silver iron indium telluride AgFe2InTe4 in I-42m by r2SCAN+rVV10 => formation energy -0.1 eV per atom
B2 LuZn in Pm-3m by r2SCAN meta-GGA => formation energy -0.4 eV per atom
Rb3FeO3 in C2/m by r2SCAN meta-GGA => volume 20 Å³ per atom
intermetallic SmCr4Al8 in I4/mmm by r2SCAN meta-GGA => bulk modulus 97 GPa
indium molybdenum telluride InMo3Te3 in P63/m by r2SCAN+rVV10 => volume 25 Å³ per atom
Zn2Sn2As3P in C2 by G0W0@r2SCAN (with r2SCAN's spin-orbit coupling added) => calculated least direct gap by G0W0 with spin-orbit coupling 0.81 eV, calculated excess of the least direct gap over the band gap by G0W0 with spin-orbit coupling 0.00 eV
Ge3Te4 in R-3m by r2SCAN+rVV10 => volume 27 Å³ per atom
sodium carbodiimide in C2/m by the RPA on formation and cohesion (on r2SCAN's orbitals) => cohesive energy by the RPA 4.26 eV per atom, formation energy by the RPA -0.53 eV per atom